Computed values

When KSe (P63/mmc) is calculated with r2SCAN (remark: doubtful), the ⟨ε_∞⟩ is 3.679 and the long-wavelength index of refraction (isotropic average) is 1.918.
When Rb3SbF6 (R3) is calculated with r2SCAN, the ⟨ε_∞⟩ is 2.222, the long-wavelength index of refraction (isotropic average) is 1.491 and the double refraction (n_e − n_o) is -0.024.